Computed values

gaseous In(allyl)Me2⁻ (doublet, anion of: (allyl)dimethylindium) was studied in ωB97X-D3(BJ), where its zero-point vibrational energy equals 3.757 eV.

Within r2SCAN+rVV10, the reaction Y-O-H* + Sn(NMe2)4 → Y-O-Sn(NMe2)3* + HNMe2 (next cycle's ligand exchange; following O-H* + YCp3 → O-Y(C5H5)2* + CpH and then O-Y(C5H5)2* + H2O → O-Y(C5H5)(OH)* + CpH and then O-Y(C5H5)(OH)* + H2O → O-Y(OH)2* + CpH; the grafted Y is bonded to three O and one OH of the surface) on α-cristobalite SiO2(101) with 4.9 single silanols per nm² (1.63 nm² cell) (remark: a surface group had already gained or lost an atom, unlike in the equation; the starting fragment isn't quite the equation's) is found to have a d_Sn–O (newly formed bond, final state) of 2.02 Å.

Within r2SCAN with a full core hole, an O atom (of a hydroxyl; neighbours Zn at 2.05 Å (which has 4 O), In at 2.16 Å (6 O), In at 2.57 Å (6 O); H at 0.968 Å; 0.97 Å from the defect) at interstitial H (charge +1; as a hydroxyl; nearest metals Zn at 2.4 Å, In at 2.6 Å, In at 2.7 Å, Ga at 2.9 Å and In at 3.4 Å) in InGaZnO4 (amorphous, low density, 5.53 g/cm³) (remark: such values missed their lab check; a learned potential made the glass; includes a lasting rearrangement of the glass) is found to have an E_onset(with defect) − E_onset(without defect) for the same atom's O K-edge absorption of 1.86 eV and an E_centroid(with defect) − E_centroid(without defect) for the same atom's O K-edge absorption of 1.12 eV.

BH2(ads) on I-precovered Mo(110) with an I areal density of 6.2 × 10^14 cm⁻² (periodic surface cell of 1.12 square nanometres) was studied in r2SCAN+rVV10//rev-vdW-DF2 (remark: the same calculation in rev-vdW-DF2 missed its lab check on clean surfaces), where its ΔE_form (ref. BH3(g) and H2(g)) equals -1.85 eV and its shift in adsorption energy vs. the clean surface (positive if weaker) equals 0.81 eV.

The Be(C)–S(C) complex in C (Fd-3m, No. 227) (charge -1, spin 1/2, about Cs symmetry, nucleus: C with 4 C at 1.54 to 1.56 Å, 2.96 Å from the atom with the most spin) was studied in DD-PBE0 on HSE06 geometries, where its ¹³C isotropic hyperfine parameter a_iso equals 27.8 MHz, its axial component b of the carbon-13 hyperfine tensor (A∥ = a + 2b) equals 1.06 MHz and its Voronoi atomic spin population ρ equals 0.011 electrons.

Within rev-vdW-DF2, Mn diffusion along the coherent interface of Cu(111) with two sheets of h-BN (periodic interface cell with 1:1 surface cells, 0° between the lattices, BN strain 0.7% × 0.7%) (remark: the same calculation in r2SCAN missed its lab check; an idealized interface) is found to have an Ea along [-101], with any defect formation energy included of 1.49 eV, an Ea along [1-21], with any defect formation energy included of 1.49 eV, an activation energy in the easiest direction minus the bulk value of -0.32 eV and a segregation-corrected activation energy difference, Qgb + E_seg − Q_bulk (easiest direction) of -0.32 eV.

Within PBEsol ΔSCF on r2SCAN+rVV10 geometries, a C atom (bonded to 3 H and C) of intact adsorbed acetic acid on clean In0.5Ga0.5As(110) surface (areal coverage of 0.69 per square nanometer) (remark: not checked against measurements; the alloy is an ordered stand-in) is found to have a C 1s CLS vs. the C site with 3 H and one C as bonded neighbors in gas-phase AcOH of -0.93 eV.

the step NH3* + F* → NH2* + HF* on the η2-CuAl(001) surface terminated by Al/Cu (setting b < c < a) was studied in harmonic transition-state theory on r2SCAN+rVV10//rev-vdW-DF2 (remark: the same calculation in rev-vdW-DF2 missed its lab check on barriers), where its log10 of the reverse rate coefficient in s⁻¹ per surface site at 300 °C, for unit coverages of the reacting species equals 9.1.